Simulation summary

| formula | space group | system | theory | remark | result |
|---|---|---|---|---|---|
| a Si dangling bond (backed by one Ge, one O and one Si) near the interface of HfO2/SiO2 on Si0.75Ge0.25(001) strained to Si | - | 0.6 Å into the Si0.75Ge0.25 from interface 1, the upper (001) face of Si0.75Ge0.25 against SiO2, total charge 0, reaction: Si-H + NH3 → Si-NH2 + H2 | HSE06 + transition-state theory with a kT/h prefactor | one path at one site in one model; an end point may not be fully relaxed; more than one step, with one saddle converged; the path dips below its end; the products have a lower arrangement; not checked against measurements | log10(k_reverse [s⁻¹]) at 125 °C, incl. ZPE -0.6; log10(k_reverse [s⁻¹]) at 400 °C, incl. ZPE 5.2 |
| L12 Al3Sc | Pm-3m | Re on Al's site | RPBE | not checked against measurements | relaxation volume ΔV_rel -1.4 Å^3; lower bound over defect orientations of the formation energy change per unit tensile biaxial strain in the (001) plane 1 meV/%; largest (most positive or least negative) strain derivative of the formation energy among defect orientations, (001) biaxial tension 32 meV/%; strain derivative of the defect formation energy for uniaxial stress along [100] (tensile strain positive), minimum over defect orientations -12 meV/%; rate of change of the formation energy with uniaxial-stress tensile strain along [100], highest value over orientations 13 meV/% |
| perovskite polymorph of SrZrO3 | - | (111) film at 0% biaxial strain, space group Pnma, pseudocubic axes a ≤ b ≤ c | LDA | the same calculation in r2SCAN+rVV10 missed its lab check; r2SCAN+rVV10 missed a lab check of how strain shifts anatase's soft mode | frequency of the soft mode polarized along a 114 cm^-1; polar soft-mode frequency ω_SM along b 152 cm^-1; soft-mode frequency (E ∥ c) 152 cm^-1; soft-mode fraction of the ionic dielectric tensor component ε_ion,aa 0.29; ratio of the soft-mode dielectric strength to the ionic permittivity along b 0.14; Δε_soft/ε_ion along c 0.14 |
| HfMoP | P-62m | r²SCAN geometry | r2SCAN + Boltzmann transport with a constant mean free path | this method missed its lab check; the mean Hall coefficient's sign depends on the scattering that is assumed; the bands' parts of the mean Hall coefficient nearly cancel, so unequal scattering could change even its sign; so anisotropic that a polycrystal's value can lie far from the mean | ordinary Hall coefficient for B ∥ a and ω_cτ ≪ 1 at 295 K (R_H < 0 for electrons) 6.27 ×10⁻¹⁰ m³/C; 295 K low-field ordinary Hall coefficient (B along c, electrons negative, holes positive) -6.53 ×10⁻¹⁰ m³/C; orientation-averaged normal Hall coefficient at 295 K (low field, negative for n-type conduction) 2.00 ×10⁻¹⁰ m³/C |